Calculated properties

According to r²SCAN+rVV10, orthorhombic LaBiSe3 (Pnma) has a theoretical direct band gap with SOC of 1.05 eV.
At the r²SCAN level, monoclinic Pa2N3H (C2/m) shows a theoretical direct band gap with SOC of 1.81 eV.
According to r²SCAN+rVV10, TlH2I (Pmmn) has a theoretical direct band gap with SOC of 2.75 eV.
At the r²SCAN+rVV10 level, ZrSnSe4 (Imm2) shows a theoretical direct band gap with SOC of 0.88 eV.